Simulation summary

## TaNbP2 (Pc, No. 7)
DFT (PBEsol) results
heat of formation: -1.1 eV atom⁻¹

## ScZrFeSiGe (Cm, No. 8)
DFT (LDA) results
remark: doubtful: it includes the strain energy of another functional's geometry
heat of formation: -0.9 eV atom⁻¹

## Fe5Co2Ni5 (C2/m, No. 12)
BEEF-vdW results
remark: doubtful: it includes the strain energy of another functional's geometry
heat of formation: 0.0 eV atom⁻¹

## Sr4Cu4Si7Ge (Cm, No. 8)
GAM results
remark: doubtful: it includes the strain energy of another functional's geometry
heat of formation: -0.1 eV atom⁻¹

## IrPdGe (P4/nmm, No. 129)
DFT (PBEsol) results
heat of formation: -0.2 eV atom⁻¹

## Ni2CuAl4 (R-3m, No. 166)
DFT (LDA) results
remark: doubtful: it includes the strain energy of another functional's geometry
heat of formation: -0.5 eV atom⁻¹

## Ta5Mo4 (I4/mmm, No. 139)
DFT (PBEsol) results
heat of formation: -0.2 eV atom⁻¹

## Mo2Mn2VCo (C2/m, No. 12)
PET-OMat-S (machine-learned potential) results
heat of formation: -0.1 eV atom⁻¹